At the DFT-r2SCAN level, GeSi₂O₆(101) [C2/c] shows a surface formation energy of 1.07 J/m2.
According to DFT-r2SCAN, mercury molybdenum oxide (Hg₂Mo₂O₇) [P1̄] has a net spin moment of 0.00 μB per atom.
According to r²SCAN+U, lithium magnesium titanium oxide (Li₂MgTiO₄) [C2/m] has a formation energy of -2.89 eV atom⁻¹.
At the DFT-r2SCAN level, intermetallic MnCo₂Al₄ [R3̄m] shows a ρ_calc of 5.05 g/cm³, a decomposition energy ΔEd (compound minus competing phases) of 22 meV atom⁻¹, a cohesive energy per atom of 4.27 eV atom⁻¹ and a DOS at the Fermi level of 0.33 per eV per atom.
At the r²SCAN+rVV10 level, intermetallic Cs₂AlBi₂ [Pnma] shows a bulk elastic modulus of 15 GPa.
At the DFT-r2SCAN level, the (100) face of dysprosium protactinium nickel boride (DyPaNi₂B₈) [Pmc2₁] (no spin) shows a surface formation energy of 2.21 J/m2.
According to DFT-r2SCAN, Ag₂CdGeSe₄ [I4̄] has a cell volume per atom of 26.5 Å³ per atom.
At the r²SCAN+rVV10 level, cesium potassium tin phosphide (Cs₃K₂SnP₃) [P2₁/c] shows a cell volume per atom of 33.3 Å³ per atom.
At the Meep, on PBEsol with the gap of HSE06 level, HfZrOsPdSb2 [R3m] (gap: HSE06, wavelength: 365, period: 100, width: 30, height: 150) shows a wire grid polarizer contrast ratio at 365 nm of 51.5 dB and a transmission of the wire grid at 365 nm of 57 %.
According to r²SCAN+rVV10, without spin-orbit coupling, averaged at 300 K, over all directions, nickel hafnium selenide (NiHf₃Se₆) [P6₃cm] has an avg. mh* of 0.37 m_0.
According to DFT-r2SCAN, yttrium gallium silicide (Y₂GaSi₂) [Immm] has a cell volume per atom of 20.5 Å³ per atom.
According to DFT-r2SCAN, Ba12Hf6Zr5TiO36 [C2/m] has a cell volume per atom of 14.5 Å³ per atom.